Computed values

r2SCAN+rVV10 gives VTiAgSe4 (P2/m, no. 10) (element: Ag) an average binding energy of the Ag atoms of -0.04 eV/atom, an Ag-induced volumetric strain with respect to the empty framework of 17.0 %, an energy of the fully Ag-extracted structure relative to competing phases of 11 meV atom⁻¹, an average Ag binding energy of -0.04 eV and an energy relative to competing phases after complete removal of silver of 11 meV atom⁻¹.